Computed values

| crystal | symmetry | system | method | remark | energy of formation [eV] |
|---|---|---|---|---|---|
| Ca2Ir3AuGe4 | P-4m2, no. 115 | neutral Xe_{i} defect, 30-atom host supercell, chemical potentials taken from the elemental phases | r2SCAN | doubtful | 7.37 |
| Pd12Au3Sb | P4/mmm, no. 123 | neutral Sb_{Pd} defect (site 3 of 5), 32-atom host supercell, chemical potentials taken from the elemental phases | PBEsol | - | -1.12 |
| NiAgCu4Al2 | R3m, no. 160 | neutral Al_{Ag} defect, 32-atom host supercell, chemical potentials taken from the elemental phases | OFR2 | doubtful: it includes the strain energy of another functional's geometry | -0.61 |
| Ba2AuCu | Amm2, no. 38 | neutral Vac_{Au} defect, 24-atom host supercell, chemical potentials taken from the elemental phases | r²SCAN+D4 | doubtful: it includes the strain energy of another functional's geometry | 1.86 |
| Sn3Ge11 | R3m, no. 160 | neutral Vac_{Ge} defect (site 7 of 11), 42-atom host supercell, Ge-rich regime | PBEsol | - | 0.97 |
| InAl5N4As2 | R3 | neutral As vacancy (next to 4 Al), 48-atom cell, from the pure elements | SG4 | - | 2.40 |
| Ta10Ga6C | P-31m | neutral Ta vacancy (site 2 of 3), 34-atom cell, from the pure elements | SevenNet-0 (machine-learned potential) | - | 0.39 |
| In3Ga4As7 | R3, no. 146 | neutral As_{In} defect, 28-atom host supercell, chemical potentials taken from the elemental phases | optB88-vdW | doubtful: it includes the strain energy of another functional's geometry | 1.53 |
| Zr4TaN4 | I4/m, no. 87 | neutral Vac_{Ta} defect, 36-atom host supercell, chemical potentials taken from the elemental phases | MACE-MPA-0 (machine-learned potential) | - | 2.12 |
| TiPt3Si6 | P3m1, no. 156 | neutral Pt_{i} defect, 30-atom host supercell, chemical potentials taken from the elemental phases | LDA | doubtful: it includes the strain energy of another functional's geometry | -0.73 |
| Ga5Al2P7 | R3m, no. 160 | neutral Vac_{Ga} defect (site 5 of 5), 42-atom host supercell, chemical potentials taken from the elemental phases | r2SCAN | - | 4.91 |
| BaNb5O8 | P4/m, no. 83 | neutral Ar_{i} defect, 28-atom host supercell, chemical potentials taken from the elemental phases | HSE06 | doubtful: it includes the strain energy of another functional's geometry | 7.11 |